| compound | space group | case | functional | result | lab value |
|---|---|---|---|---|---|
| EuO (europium(II) oxide) | #225 | - | DFT-r2SCAN | magnetic moment 3.48 μ_B/atom | saturation moment per atom 3.4 μB (NaCl type, 0 K) |
| cadmium beryllium telluride CdBe4Te5 | #82 | (132)-oriented surface | r²SCAN+rVV10 | surface energy σ 0.51 J m-2 | - |
| La2ZnO4 | P42/ncm | element: O, temperature: 1200, vacancies: 2 | PET-MAD corrected by r²SCAN+U, by classical dynamics | log₁₀ D*(O) (value or upper bound, 1200 K, 2% O vacancies, MD with a DFT-corrected MLIP) -6.26 cm²/s; base-10 logarithm of the partial ionic conductivity of oxygen at 1200 K with 2% of O sites unoccupied (value or upper bound) -0.66 log₁₀ of S/cm; activation energy for O diffusion with 2% O vacancies from MD with a DFT-corrected potential 1.06 eV | - |
| ordered Ga0.5Al0.5N | #33 | - | DFT-r2SCAN | crystal density 4.76 g/cc; energy relative to competing phases 2 meV per atom; energy of cohesion 5.14 eV atom⁻¹ | - |
| WSe2 (tungsten(IV) selenide) | #194 | (0001)-oriented surface | r²SCAN+rVV10 | E_vac − E_VBM (semilocal DFT) 4.83 eV; electron affinity (semilocal DFT) 3.96 eV | ionisation energy 5.3 eV ((0001) face, photoemission); WSe2 (P63/mmc): electron affinity 4 eV (n-type) |
| lanthanum scandium gold germanide LaSc7Au8Ge8 | #156 | - | DFT-r2SCAN | enthalpy of formation -0.78 eV atom⁻¹ | - |
| Rb2Si4O9 | #176 | gap: G0W0, wavelength: 193, thickness: 500 | r²SCAN with independent particles and G0W0's gap | difference in optical absorption threshold between polarizations 0.34 eV; absorption coefficient at 193 nm 0.00 per μm; maximum theoretical power conversion efficiency (PCE) of a solar absorber layer 500 nm thick 0.0 %; independent-particle electronic dielectric constant 2.48; Abbe's number 111.1 | - |
| La3Be2B4 | P-3m1 | - | r²SCAN+rVV10 | volume 15.4 Å3/atom | - |
| lanthanum nickel thorium telluride La4Ni2ThTe8 | #82 | - | r²SCAN+rVV10 | crystal density 7.13 g/cc; energy relative to competing phases 85 meV per atom; energy of cohesion 5.01 eV atom⁻¹ | - |
| lutetium bismuth tantalum oxide Lu12BiTa3O28 | #3 | - | r²SCANh | calculated SOC-corrected band gap 3.36 eV; crystal density 9.72 g/cc; energy relative to competing phases 11 meV per atom | - |
| scandium hafnium carbide ScHf4C5 | #87 | - | DFT-r2SCAN | calculated electronic band gap 0.00 eV | - |
| YNiSn3 intermetallic | #65 | (110)-oriented surface, no spin | DFT-r2SCAN | surface energy σ 0.80 J m-2 | - |
| calcium tin oxide Ca6SnO8 | #225 | - | DD-r²SCANH with spin-orbit coupling | calculated electronic band gap 6.39 eV | - |
| hexagonal moly disilicide | - | - | r²SCAN+rVV10 | magnetic moment 0.00 μ_B/atom | - |
| calcium germanide Ca3Ge2 | #127 | - | DFT-r2SCAN | crystal density 3.29 g/cc; energy relative to competing phases 79 meV per atom; energy of cohesion 3.47 eV atom⁻¹; D(EF) 0.48 per eV per atom | - |
| Ba3In2Ge2Br2 | #194 | - | r²SCAN+rVV10 | volume 33.5 Å3/atom | - |